Sr2Pt2Au (C2/c)
functional: r2SCAN
density of states at the Fermi energy including spin-orbit interaction: 0.30 per eV per atom